Simulation summary

formula, space group, system, theory, remark, result, experiment
Ni2AgCu5, "Pmm2, no. 25", "(110) face, film 4.2 angstroms in thickness", EAM (force field), -, surface energy 1.40 J/m2, -
UCuGa, "P63/mmc, no. 194", "(10-10) face, film 7.9 angstroms in thickness", PET-OMat-S (machine-learned potential), -, surface energy 1.28 J/m2, -
BaAg2InSe4, "I-42m, no. 121", -, r²SCAN, "doubtful: the average over energy may be far from the value at the Fermi level itself, and can even change the other way", density of states within about 0.4 eV of the Fermi level 0.276 states/eV per atom, -
La3PtTe2, I4/mmm, -, PET-OMat-S (machine-learned potential), -, bulk modulus 56 GPa, -
TiHf2S6, "P-31m, no. 162", -, r2SCAN+rVV10, -, formation energy -1.77 eV/atom, -
Mg2Zn3Al2, -, "(010)-oriented film, about 10 Å thick, orientation given in the ordered crystal's axes, with cadmium in place of the outermost magnesium", GGA-PBEsol, -, density of states within about 0.2 eV of the Fermi level 0.433 states/eV per atom, -
VHfNbC3, "P3m1, no. 156", "(11-20) face, film 4.7 angstroms in thickness", r2SCAN+rVV10+SOC, -, density of states within about 0.2 eV of the Fermi level 0.421 states/eV per atom, -
Mg4PdBi, "C2/c, no. 15", "(001) face, film 5.3 angstroms in thickness", HSE, -, density of states within about 0.2 eV of the Fermi level 0.299 states/eV per atom, -
tetragonal SnTiO3, -, -, LDA, doubtful, mean electron effective mass 0.99 m_e, -
Sc3Zn9Al2, "C2/m, no. 12", "Lu on the Sc site (12-fold site), 1/6 substitution", r²SCAN, -, lattice constant a 12.84 Å; lattice constant b 9.154 Å; lattice constant c 4.111 Å; mean distance from the doped site to its 12 nearest neighbours 3.090 Å; change in volume per atom 0.723 %, -
BaMgAgGa, "R3m, no. 160", -, TM, -, density of states within about 0.2 eV of the Fermi level 0.677 states/eV per atom; mean Fermi velocity 3.368 10⁵ m/s, -
TiCo2NiSi2, "P21/m, no. 11", "neutral C in an interstitial position, calculated in a cell of 24 atoms", GGA-PBEsol, -, density of states within about 0.4 eV of the Fermi level 0.611 states/eV per atom, -
MgSiO3 ilmenite, -, "Ga on the Si site, 1/8 substitution", HSE, -, calculated widest gap near the Fermi level 7.136 eV; calculated gap between filled and empty levels 0.000 eV; net spin moment of the cell 1 μB; largest spin moment on one atom 0.124 μB, "undoped MgSiO3 (enstatite, Pbca): band gap 8.8 eV (300 K, normal-incidence specular reflectance)"
SrLaZn2Si2, "P-3m1, no. 164", "(11-20) face, film 8.4 angstroms in thickness", WC, -, work function 2.97 eV, -
Pt2SSe2Te, "Pm, no. 6", "neutral native Se interstitial, calculated in a cell of 24 atoms", r2SCAN+D3(BJ), -, largest shift of a host atom 1.520 Å, -
TaNi2Ga, "Fm-3m, no. 225", "(110) face, film 4.2 angstroms in thickness", GGA-PBEsol, -, work function 4.76 eV, -